{"formula": "PbCuNb3", "sg": "P4/nmm", "xc": "r²SCAN", "density [g cm⁻³]": 9.42, "cohesive energy per atom [eV/atom]": 5.11, "electronic density of states at the Fermi level N(EF) [per eV per atom]": 0.648}
{"formula": "AcAl11SiO17N2", "sg": "P63mc", "xc": "r²SCAN", "density [g cm⁻³]": 4.71, "E_hull (compound itself excluded from the hull) [meV/atom]": 39, "cohesive energy per atom [eV/atom]": 6.40}